Crystal & Symmetry & Theory & Remark & Maximum zone-center phonon frequency (no LO-TO splitting) [cm-1] \\
\hline
Li$_2$AgAl intermetallic & F$\bar{4}$3m, no. 216 & rev-vdW-DF2 & without LO-TO splitting & 390 \\